Calculated properties

According to GGA-PBEsol, VMnFeAl (F-43m, No. 216) has a lowest optical-branch frequency at the BZ center (negative for an imaginary mode) of 236.5 cm-1. According to SevenNet-0+D3(BJ) (machine-learned potential), Hf2SnSiO8 (Imm2, No. 44) has a lowest optical-branch frequency at the BZ center (negative for an imaginary mode) of 76.99 cm-1. According to r²SCAN, H8NC3Cl (P21/c, No. 14) (+2.4% strain along [010], no Poisson relaxation) has a lowest optical-branch frequency at the BZ center (negative for an imaginary mode) of 34.80 cm-1, a mean high-frequency relative permittivity of 2.410 and a static refractive index n(0) averaged over directions of 1.553. At the GGA-PBEsol level, CaAl2S4 (I422, No. 97) (uniaxial strain ∥ [100]: -0.8%) shows a lowest optical-branch frequency at the BZ center (negative for an imaginary mode) of 74.94 cm-1, a mean high-frequency relative permittivity of 5.294 and a static refractive index n(0) averaged over directions of 2.301. According to GAM, Pt5PbP (P4/mmm, No. 123) has a lowest optical-branch frequency at the BZ center (negative for an imaginary mode) of 61.27 cm-1. According to PET-OMAD-S (machine-learned potential), GaAl4P4Sb (R3m, No. 160) has a lowest optical-branch frequency at the BZ center (negative for an imaginary mode) of 41.69 cm-1. At the PET-OMAD-S (machine-learned potential) level, ZrNb2AlC2 (P63/mmc, No. 194) shows a lowest optical-branch frequency at the BZ center (negative for an imaginary mode) of 63.05 cm-1. At the PET-MAD-S 1.6 (machine-learned potential) level, Pb2CdSnSe4 (Cmmm, No. 65) shows a lowest optical-branch frequency at the BZ center (negative for an imaginary mode) of -33.07 cm-1. At the GAM level, Pt2NiSn (P4/mmm, No. 123) shows a lowest optical-branch frequency at the BZ center (negative for an imaginary mode) of 106.0 cm-1. According to r²SCAN, Mn6C (P-31m, No. 162) has a lowest optical-branch frequency at the BZ center (negative for an imaginary mode) of 179.4 cm-1. According to PET-OMat-S (machine-learned potential), SnB2Te4 (I422, No. 97) has a lowest optical-branch frequency at the BZ center (negative for an imaginary mode) of -36.32 cm-1. According to GGA-PBEsol, Cs3ReO4 (Imm2, No. 44) has a lowest optical-branch frequency at the BZ center (negative for an imaginary mode) of 23.14 cm-1, a mean high-frequency relative permittivity of 3.615 and a static refractive index n(0) averaged over directions of 1.901. According to GGA-PBEsol, Sr3Al2O6 (I4/mmm, No. 139) has a lowest optical-branch frequency at the BZ center (negative for an imaginary mode) of 99.23 cm-1. At the HSE level, Ti4PbSiC2 (P-6m2, No. 187) shows a lowest optical-branch frequency at the BZ center (negative for an imaginary mode) of 62.34 cm-1. At the HSE level, WRh2 (I4/mmm, No. 139) shows a lowest optical-branch frequency at the BZ center (negative for an imaginary mode) of 138.5 cm-1. At the MACE-MPA-0 (machine-learned potential) level, Ag2PtCu4Al3 (P3m1) shows a lowest optical-branch frequency at the BZ center (negative for an imaginary mode) of 33.99 cm-1. At the PET-OMat-S (machine-learned potential) level, Mn4OsGa (C2/m, No. 12) shows a lowest optical-branch frequency at the BZ center (negative for an imaginary mode) of 94.93 cm-1. At the GGA-PBEsol level, Zr2Pd2InBi (I-42d) shows a lowest optical-branch frequency at the BZ center (negative for an imaginary mode) of 82.99 cm-1. At the r²SCAN level, Cu8Sn3 (C2/m, No. 12) shows a lowest optical-branch frequency at the BZ center (negative for an imaginary mode) of 57.75 cm-1. At the HISS level, Ir5Sn2 (P4/mmm, No. 123) (remark: doubtful: it relaxed to a cell whose proportions differ from the given one's by over 8%) shows a lowest optical-branch frequency at the BZ center (negative for an imaginary mode) of 75.16 cm-1. At the PET-MAD-S 1.6+D3(BJ) (machine-learned potential) level, GaB3N2As2 (Pmm2, No. 25) shows a lowest optical-branch frequency at the BZ center (negative for an imaginary mode) of -365.4 cm-1. According to r²SCAN, SrAlGeH (P3m1, No. 156) has a lowest optical-branch frequency at the BZ center (negative for an imaginary mode) of 121.1 cm-1. According to EAM (force field), PtNi5 (P-62m, No. 189) has a lowest optical-branch frequency at the BZ center (negative for an imaginary mode) of 120.2 cm-1. At the EAM (force field) level, Ti2Ni7 (Fmmm, No. 69) shows a lowest optical-branch frequency at the BZ center (negative for an imaginary mode) of 74.18 cm-1. According to rVV10, C18Br6 (Fdd2, No. 43) (under 4.5 GPa pressure) has a lowest optical-branch frequency at the BZ center (negative for an imaginary mode) of 23.39 cm-1. According to GGA-PBEsol, Mg3NbAu4 (P4/mmm) has a lowest optical-branch frequency at the BZ center (negative for an imaginary mode) of 48.26 cm-1. At the GGA-PBEsol level, B1 RbF (uniaxial strain ∥ [001]: +2%) shows a lowest optical-branch frequency at the BZ center (negative for an imaginary mode) of 122.2 cm-1, a mean high-frequency relative permittivity of 2.131, a static refractive index n(0) averaged over directions of 1.460 and a signed birefringence (n_ε − n_ω) of -0.004. When unstrained RbF (Fm-3m) is measured, the electronic permittivity is 1.9 (table mostly at 300 K) and the refractive index is 1.346 (at 10000 nm). At the GGA-PBEsol level, Zn5Cu (P4/mmm, No. 123) shows a lowest optical-branch frequency at the BZ center (negative for an imaginary mode) of 60.87 cm-1. At the optB88-vdW level, kotulskite (PdTe) ([1-100], [0001] shear strain component = +0.75%) shows a lowest optical-branch frequency at the BZ center (negative for an imaginary mode) of 70.13 cm-1. At the GGA-PBEsol level, MnGeF4 (C2/c, No. 15) shows a lowest optical-branch frequency at the BZ center (negative for an imaginary mode) of -122.2 cm-1. According to GFN1-xTB (tight binding), Ga4AlBAs6 (P3m1) has a lowest optical-branch frequency at the BZ center (negative for an imaginary mode) of 31.60 cm-1. According to PBEsol+D3(BJ), KGaSnS4 (I-4, No. 82) has a lowest optical-branch frequency at the BZ center (negative for an imaginary mode) of 67.08 cm-1.